Simulation summary

amorphous SiO2 with 4.1 OH per nm², C atom (in C3H6O; bonded to O and 2 C, and to O of the surface) of reacted acetone (inserted into a surface Si-O bond), coverage 0.69 per nm² | HSE06 ΔSCF on r²SCAN+rVV10 geometries (remark: its lab check passed, but had no case like this; one small patch, and a learned potential made the glass; the surface is metastable, as it has a lower form; other products may be lower) | carbon 1s ionisation energy referred to the adsorbate-free surface's vacuum level after calibration against a single measured line: 294.52 eV
clean Si(001)-2×1, band of the umbrella of GeH3 bonded to Ge (one mode per cell) at the reacting site after the step GeH4(g) → GeH3* + H* (at neighbouring atoms of two dimers in one row (bare Si and bare Ge)), 2.4 nm² cell | rev-vdW-DF2 (remark: not checked against measurements; the product may have lower forms) | per-cell infrared absorption intensity for light polarized normal to the surface: 120 km/mol